Within GGA-PBEsol, randomly placed Ni atoms on Si sites in Ni2Si (space group Pnma) (6.2 per 100 lattice sites, or 19% of the Si sites) is found to have a minimum interatomic distance r<sub>min</sub> for Si-Si pairs of 2.79 Å, a d<sub>min</sub>(Si–Ni) of 2.24 Å and a minimum interatomic distance r<sub>min</sub> for Ni-Ni pairs of 2.33 Å.
an O vacancy near the interface of Hf<sub>0.5</sub>Zr<sub>0.5</sub>O<sub>2</sub>/SiO<sub>2</sub> on Si(001) (0.1 Å into the amorphous Hf0.5Zr0.5O2 from interface 3, the second interface of SiO2 with Hf0.5Zr0.5O2, at a site bonded to 1 Si + 1 Zr) was studied in HSE (remark: one site in one model; this method missed its lab check), where its Fermi-contact term A<sub>iso</sub> for Si-29, atom of highest spin density, q = +1 equals -1215.5 MHz.
An In atom (bonded to 5 O and 1 H; to 5 O without the defect; 2.03 Å from the defect) at interstitial H (charge -1; as H on metal; nearest metals In at 1.8 Å, In at 2.0 Å, In at 3.1 Å, In at 3.4 Å and In at 3.4 Å) in glassy In<sub>2</sub>O<sub>3</sub> was studied in r²SCAN (remark: not checked against measurements; a learned potential made the glass; usually not the lowest form at this charge; includes a lasting rearrangement of the glass; without the cell's charged background, about 0.2 eV higher per unit of positive charge; with the core hole its sign may differ), where its initial-state ΔBE(In 1s) vs. the In mean in the defect-free film equals 0.10 eV and its initial-state contribution to the In 1s binding energy shift, referenced to the same atom with no defect present equals 0.05 eV.
Within HSE, C<sub>O</sub> in monoclinic Ga<sub>2</sub>O<sub>3</sub> (O site type: 3 × Ga at mean 1.87 Å, spin polarization 1 μB at q = +5 and 0 μB at q = +4) (remark: it has rearranged away from the named sites; the same atoms are lower as another defect; an unsure charge correction; one vibration describes it poorly; such values missed their lab check) is found to have a mean number of phonons emitted (Huang–Rhys factor) on relaxing in charge state +5 from the charge +4 geometry of 56, an effective phonon energy ħΩ in charge state +5, along the +5/+4 configuration coordinate of 20 meV, a mean number of phonons emitted (Huang–Rhys factor) on relaxing in charge state +4 from the charge +5 geometry of 86, an effective phonon energy ħΩ in charge state +4, along the +5/+4 configuration coordinate of 24 meV and a photoluminescence linewidth at 0 K for recombination of a conduction-band electron with the defect in charge state +5 of 0.38 eV.
A surface Ga atom (bonded to 3 N; 0.5 Å below the surface's top heavy atom; one of 3 alike) of GaN(0001), with H on three in four of the top Ga atoms was studied in r2SCAN ΔSCF on r2SCAN+rVV10 geometries (remark: its lab check passed, but had no case like this; the slab has an unscreened polarization field; the slab's own field lowers the top's lines by roughly 0.2 eV against the substrate's), where its Ga 2p3/2 binding energy shift relative to the substrate peak equals 0.66 eV and its initial-state part of BE(Ga 2p3/2) − BE(substrate Ga 2p3/2) equals 0.61 eV.
XeF<sub>2</sub>/graphene (freestanding) (non-dissociative adsorption, θ = 0.77 nm⁻²) was studied in r2SCAN+rVV10, where its shortest adsorbate-surface Xe(ads)···C(surf) contact (non-bonded) equals 3.62 Å and its largest change in Xe-F bond length on adsorption equals 0.005 Å.
Within r²SCAN, a free-standing 0.59 nm diameter [111] nanowire of CoSi (space group P213) (20 atoms per repeat, as Co10Si10) (remark: not checked against measurements; magnetic here, unlike the bulk, perhaps spuriously) is found to have an E − E<sub>bulk</sub> per atom at 0 K of 1.164 eV/atom and a surface excess energy based on nominal area at 0 K of 2.63 J m⁻².
the reaction Al(hfac)(CH3)2* → Al(hfac)(CH3)* + CH3* on Rh(111) (hfac: hexafluoroacetylacetonate) was studied in optB88-vdW//rev-vdW-DF2 (remark: the same calculation in rev-vdW-DF2 missed its lab check; a bond is so stretched that an adsorbate may be little more than its pieces; the barrier may be far too high, as the path may not begin at the reactant's lowest pose; the path may not begin at the reactant's pose), where its intrinsic activation energy of the surface step, from the adsorbed reactant equals 0.28 eV.
Within r2SCAN+rVV10, planar-constrained hexagonal h-AlN with 8.33% of the cations replaced by Cr (fully relaxed Al<sub>44</sub>Cr<sub>4</sub>N<sub>48</sub> supercell, one special quasi-random structure) is found to have an effective coordination number of aluminum of 4.7, an average bond length of Al of 1.948 Å, an effective coordination number of chromium of 4.9, an average bond length of Cr of 2.013 Å, an effective coordination number of nitrogen of 4.8 and an average bond length of N of 1.953 Å.
A Ga atom (bonded to 4 O; 2.78 Å from the defect) at interstitial H (charge -1; as H on metal; nearest metals In at 1.8 Å, Ga at 2.8 Å, In at 3.1 Å, In at 3.1 Å and Zn at 3.2 Å) in amorphous InGaZnO4 of low density (4.75 g/cm³) was studied in r²SCAN (remark: such values missed their lab check; a learned potential made the glass; usually not the lowest form at this charge), where its ⁷¹Ga QCC (C_Q) equals 6.1 MHz and its electric field gradient asymmetry parameter equals 0.52.
Sn<sub>Zr</sub> in monoclinic ZrO<sub>2</sub> (space group P2<sub>1</sub>/c) (charge state q = 0) was studied in r²SCAN, where its distance from Sn to each of its 4th through 5th closest O neighbors equals 2.14 Å, its Sn–O stretching force constant for the 4th to 5th nearest O atoms equals 4.2 eV/Å², its interatomic distance r(Sn–O) to the 6th closest O atom equals 2.20 Å, its Sn–O stretching force constant for the 6th nearest O atom equals 1.3 eV/Å², its interatomic distance r(Sn–O) to the 7th closest O atom equals 2.39 Å and its Sn–O stretching force constant for the 7th nearest O atom equals -1.8 eV/Å².
Within rev-vdW-DF2//r2SCAN+rVV10, the reaction O-H* + HfCl4 → O-HfCl3* + HCl on TiN(111), with a full layer of O in the places of the next N, and H on one O in three (0.93 nm² cell) (remark: r2SCAN+rVV10 missed its lab check on barriers; a higher saddle may lie on the way; includes a surface proton's move; other bonds change too) is found to have an activation barrier relative to the adsorbed state of 0.25 eV.
Within harmonic transition-state theory on r2SCAN+rVV10//rev-vdW-DF2, the reaction TiF4* → TiF3* + F* on Si-terminated C54-TiSi2(111) precovered with 17.6 Ti per nm² (1.36 nm² cell) (remark: the same calculation in rev-vdW-DF2 missed its lab check on clean surfaces' barriers; the saddle has no imaginary mode on a rigid slab; may be too fast, as any rise to the separated fragments isn't counted) is found to have a log10 of the probability of reaction per surface impingement from the gas at 300 °C of 0.0.
the reaction CH3C* → CH2C* + H* on Al/Ni-terminated NiAl(110) was studied in harmonic transition-state theory on optB88-vdW//rev-vdW-DF2 (remark: the same calculation in rev-vdW-DF2 missed its lab check on barriers), where its base-10 logarithm of the forward reaction rate constant in s⁻¹ at 200 °C equals 3.7, its base-10 logarithm of the forward reaction rate constant in s⁻¹ at 300 °C equals 5.2, its base-10 logarithm of the forward reaction rate constant in s⁻¹ at 400 °C equals 6.3 and its log10 of the reverse reaction rate per site in s⁻¹ at unit coverages and 300 °C equals 7.5.
Within CCSD(T)//ωB97X-D3(BJ), the gas-phase dissociative electron attachment e⁻ + TaCl2(OEt) → TaCl2 + OEt⁻ (remark: not checked against measurements; a ground state's spin is unsure) is found to have a thermochemical threshold at 0 K of 3.55 eV.
Within scalar-relativistic r2SCAN, a free pair of neutral nickel and gold atoms (best candidate found for the electronic ground state) is found to have an energy of the HOMO with the atoms 0.8 Å apart of -5.20 eV, an energy of the HOMO with the atoms 0.9 Å apart of -4.97 eV, an energy of the HOMO with the atoms 1 Å apart of -4.69 eV, an energy of the HOMO with the atoms 1.1 Å apart of -4.47 eV, an energy of the HOMO with the atoms 1.2 Å apart of -4.39 eV and an energy of the HOMO with the atoms 1.3 Å apart of -4.26 eV.